## IPdTe (P42/mmc), at the r2SCAN equilibrium geometry
HSE06 + Boltzmann transport with a constant relaxation time results
remark: the same calculation in r2SCAN missed its lab check on Hall coefficients for a constant mean free path; without dispersion, so weakly bound layers or chains may lie too far apart; so anisotropic that a polycrystal's value can lie far from the mean; numerically unsure, as it hardly conducts in one direction
low-field Hall coefficient R_0 for H ∥ a at T = 295 K: -1.96 ×10⁻¹⁰ m³/C
initial slope dρ_H/dB of the ordinary Hall resistivity at 295 K for B ∥ c (negative if electron-like): -297 ×10⁻¹⁰ m³/C
ordinary Hall effect (OHE) coefficient averaged over orientations at 295 K (weak field, negative for electrons): -100 ×10⁻¹⁰ m³/C

## silicon carbide (SiC) (F-43m), Ge substituting for C at the (110) antiphase boundary, after shear displacement parallel to the boundary plane, starting from the ideal structure, defect charge q = 0
DFT (r2SCAN) results
remark: not checked against measurements; the reference site may not be converged
E_seg at the site nearest the fault plane, negative for binding: -2.283 eV

## wurtzite GaN with 8.33% Ca and 8.33% Hf on the cation sublattice, (0001)-oriented film at 0% biaxial strain, single Ga40Ca4Hf4N48 special quasirandom structure
r2SCAN+rVV10 results
Bader charge of Ga (average): 1.65 e
Bader charge of Ca (average): 1.46 e
Bader charge of Hf (average): 2.35 e
Bader charge of N (average): -1.69 e

## Σ51 (1 1 10)[1-10] symmetric tilt grain boundary in bcc Mo
DFT (PBEsol) results
remark: the same calculation in r2SCAN missed its lab check
specific grain boundary energy: 1.772 J/m²

## gas-phase ion-pair formation e⁻ + AlMe(NH2)2 → AlMe(NH2)⁺ + NH2⁻ + e⁻
ωB97M-V//ωB97X-D3(BJ) results
remark: not checked against measurements
thermochemical threshold at 0 K: 10.27 eV

## the reaction CoCl2* + Si(CH3)3* → CoCl* + SiCl(CH3)3* on Co(0001)
optB88-vdW//rev-vdW-DF2 results
remark: the same calculation in rev-vdW-DF2 missed its lab check; the saddle is only one stage's, and another may be higher; DFT didn't follow the whole path
transition-state energy relative to the separately adsorbed reactants: 1.42 eV

## bare monoclinic ZrO2(-111), Cl atom (in Cl3Si; bonded to Si, and to Zr of the surface; one of 2 alike) of reacted SiCl4 (split into Cl3Si (on O and Zr) and Cl (on Zr)), coverage 0.75 per nm²
r2SCAN ΔSCF on r2SCAN+rVV10 geometries results
remark: its lab check passed, but had no case like this; other products may be lower
Cl 2p3/2 XPS binding energy referred to the vacuum level of the surface before adsorption and calibrated to a single measured peak: 205.60 eV

## *Si2H6 → *SiH3SiH2 + *H on t-WSi2(112) (tetragonal phase, Si-terminated)
harmonic transition-state theory on RPBE//rev-vdW-DF2 results
log10 k_b (s⁻¹ per site, unit coverages) at 300 °C: -1.2
log₁₀ of the surface reaction probability per collision from the gas phase at 300 °C: -8.2

## one Ta atom on free-standing monolayer 1T-HfSe2 with two Se vacancies, one in each face and as close as they can be, at the transition state for passing through
r2SCAN+rVV10 results
distance of the atom from the monolayer mid-plane: 1.07 Å
Bader charge of Ta: 0.12 e
closest Ta–Hf distance: 2.69 Å
closest Ta–Se distance: 2.71 Å
deformation energy of the sheet: 1.12 eV

## [Pd(C3H4N2)(H2O)3]2+ in water, square planar, singlet, ligand bound by 1 ring N, protonated at ring N; ligand, in any protonation state: imidazole
ωB97M-V/SMD//B3LYP-D4 with no outer waters results
IAO charge on Pd: 1.03 e
intrinsic atomic orbital charge on the imidazole ligand: 0.36 e
IAO charge per coordinated H2O (avg.): 0.20 e
charge of the most positive hydrogen atom in the intrinsic atomic orbital basis: 0.454 e

## rupture of the silicon–oxygen bond of the low-k organosilicate model compound Si(OSiH3)2(CH3)-OSiH3 by the HF2⁻ anion in an aqueous medium, 3 added explicit waters, c(etchant) = 1 mol/L, along the associative path
r2SCAN-D4/SMD//B3LYP-D4 results
remark: this method missed its lab check
complexation free energy at 25 °C (reactant complex minus separated reactants): 28.5 kJ mol⁻¹
free energy of the Si–F bond-forming transition state TS1 relative to the isolated reactants at 25 °C: 58.2 kJ mol⁻¹
ΔG(separated reactants → intermediate adduct) at 25 °C: 50.8 kJ mol⁻¹
G_rel of transition state 2 (H transfer and Si–O bond rupture, 25 °C, zero at the isolated reactants): 61.3 kJ mol⁻¹
relative free energy of the product complex (PC) at 25 °C, with the sum of the isolated reactants set to zero: 30.6 kJ mol⁻¹

## indium gallium zinc oxide (ZnInGaO4) (R3m), substitutional cobalt impurity at the indium site (Co_In), ordered host, 1×10²⁰ defects per cm³ in charge state 0
HSE06 (partly with r2SCAN force constants) + T-matrix and Boltzmann transport results
remark: the same calculation in r2SCAN missed its lab check; the real, disordered material conducts heat much less well
κ_L (⊥ c, 300 K): 26.1 W/(m·K)
lattice thermal conductivity along the c axis at 300 K: 18.8 W/(m·K)